First-principles data

## La₂NAs (space group P3m1, No. 156)
PBEsol results
directionally averaged hole effective mass (harmonic mean): 0.829 m_0

## vacancy-ordered double perovskite cesium hexaiodostannate(IV), -0.75% uniaxial strain along [111]
TPSS results
remark: doubtful
directionally averaged hole effective mass (harmonic mean): 1.007 m_0

## Mo₂W₂Se₇Te (space group P3m1, No. 156), +3% biaxial strain in the (0001) plane
LDA results
directionally averaged hole effective mass (harmonic mean): 0.934 m_0

## MgPbSn₂O₆ (magnesium lead tin oxide) (space group R3, No. 146)
mBJ results
directionally averaged hole effective mass (harmonic mean): 2.286 m_0

## Na₄AgCl₅ (sodium silver chloride) (space group Immm, No. 71), -0.5% uniaxial strain along [010]
PBE results
remark: doubtful
directionally averaged hole effective mass (harmonic mean): 1.579 m_0

## LiLaHfTiO6 (space group F-43m)
PBEsol results
remark: doubtful
directionally averaged hole effective mass (harmonic mean): 1.401 m_0

## GeZr₂TiO₈ (space group I4̄, No. 82)
WC results
directionally averaged hole effective mass (harmonic mean): 1.964 m_0

## Al₃B₅N₈ (space group Pmm2, No. 25), at 3 GPa
r2SCAN results
remark: doubtful
directionally averaged hole effective mass (harmonic mean): 1.102 m_0